| Formula | Case | Method | Remark | out-of-plane electric field E_z inside the film (negative if antiparallel to P) [MV/cm] |
|---|---|---|---|---|
| a shorted capacitor of polar (Pca21) Hf0.5Zr0.5O2 (001) between W(110) electrodes | 8 cation planes thick, ordered alloy, bcc W strained to fit the film, abrupt single-domain model, polarization counted from cubic fluorite, with Zr in place of all the outermost cations at its top interface, polarized away from the top interface | RPBE on r2SCAN+rVV10 geometries | not checked against measurements | 2.4 |
| short-circuited capacitor of tetragonal P4mm PbZr0.5Ti0.5O3(001) with Ir-terminated IrAl(001) electrodes | 16 cation planes thick, ending in (Zr,Ti)O2 below and PbO above, ordered alloy, CsCl-type IrAl strained to fit the film, abrupt single-domain model, polarized toward the top interface | RPBE on r2SCAN+rVV10 geometries | not checked against measurements; the electrode is strained by up to 5.7%; sensitive to the k-mesh | -0.3 |
| FE Hf0.5Zr0.5O2(111) (Pca2_1) between (111)-oriented rhodium plates with no voltage across them | 6 cation planes thick, ordered alloy, fcc Rh strained to fit the film, abrupt single-domain model, polarization counted from cubic fluorite, with 1/2 H added for each outermost cation at its top interface, polarized toward the top interface | TASK on r2SCAN+rVV10 geometries | not checked against measurements | 0.7 |
| a shorted capacitor of wurtzite GaN (0001) between N-ended VN(111) electrodes | 8 cation planes thick, rock-salt VN strained to fit the film, abrupt single-domain model | LDA on r2SCAN+rVV10 geometries | not checked against measurements; an electrode reconstructed; sensitive to spin | 1.3 |